{"formula": "zircon-type hafnium orthosilicate", "case": "Pt_Si", "xc": "G₀W₀@r2SCAN + r2SCAN relaxation energies", "remark": "spin-orbit coupling matters here, and is left out; less sure for a partly filled d or f shell; the host's gap may be too narrow; not converged with the cell's size; not checked against measurements", "ε(+1/+2) − E_v [eV]": 0.79, "ε(0/+1) − E_v [eV]": 2.04, "ε(-1/0) − E_v [eV]": 3.54, "ε(-2/-1) − E_v [eV]": 4.59}
{"formula": "indium gallium zinc oxide", "sg": "P2/m", "case": "(Sn_Ga + V_Ga) complex, cation-ordered cell, M = 1 μB at charge +1, M = 2 μB at charge 0, metastable structure in charge state +1", "xc": "HISS", "remark": "may be a broken-symmetry spin state; one charge is never the lowest (negative U); the spin is unsure; this method missed its lab check", "ε(0/+1) − E_v [eV]": 1.24, "E_c − ε(0/+1) [eV]": 2.80}
{"formula": "zinc blende indium(III) phosphide", "sg": "F-43m", "case": "(Si_In + V_P) complex, ground-state structure at each charge state q", "xc": "r2SCAN", "ε(0/+1) − E_v [eV]": 0.56, "pressure dependence of the (+1/0) level above E_V, d(E_T − E_V)/dP [meV/GPa]": -28, "d[E_C − ε(+1/0)]/dP [meV/GPa]": 114}
{"formula": "4H-carborundum", "sg": "P63mc", "case": "(Si_C + H_i) complex, C(h) site, total magnetization 0 μ_B (q = +1) and 1 μ_B (q = 0), metastable structure at q = +1", "xc": "HSE06", "remark": "one charge is never the lowest (negative U)", "ε(0/+1) − E_v [eV]": 1.99, "E_c − ε(0/+1) [eV]": 1.15}
{"formula": "ordered Mg0.75Cd0.25Te", "sg": "P-43m", "case": "Fe_Cd, atomically ordered alloy", "xc": "HSE06", "remark": "spin-orbit coupling matters here, and is left out; less sure for a partly filled d or f shell; the host's gap may be too narrow; this method missed its lab check", "ε(0/+1) − E_v [eV]": 0.21, "E_c − ε(0/+1) [eV]": 2.55, "ε(-1/0) − E_v [eV]": 2.59, "E_c − ε(-1/0) [eV]": 0.16}
{"formula": "c-elemental silicon", "case": "(B_Si + Cr_i) complex, M_tot = 4 μ_B at q = +1, M_tot = 5 μ_B at q = 0", "xc": "DD-r2SCAN", "ε(0/+1) − E_v [eV]": 0.08, "E_c − ε(0/+1) [eV]": 1.07}
{"formula": "zinc-blende SiGe", "sg": "F-43m", "case": "Tc on Si's site, an ordered alloy, in its lowest form at each charge", "xc": "DD-r2SCAN", "remark": "not checked against measurements", "ε(0/+1) − E_v [eV]": 0.07, "pressure dependence of the (+1/0) level above E_V, d(E_T − E_V)/dP [meV/GPa]": -12, "d[E_C − ε(+1/0)]/dP [meV/GPa]": -4}
{"formula": "cubic gallium(III) arsenide", "case": "(Ga_As + S_As) complex, ground-state structure at each charge state q", "xc": "DD-r2SCAN", "remark": "the spin is unsure", "ε(0/+1) − E_v [eV]": 0.22, "pressure dependence of the (+1/0) level above E_V, d(E_T − E_V)/dP [meV/GPa]": -5, "d[E_C − ε(+1/0)]/dP [meV/GPa]": 119}